{"formula": "tetragonal IrO4Ru", "sg": "I41md, tetragonal", "case": "point defect V_O[0], site 8b at 0 0.19 0.75, O-rich", "xc": "DFT-r2SCAN", "unrelaxed E_form [eV]": 4.20, "Δμ_tot [μ_B]": 0.4}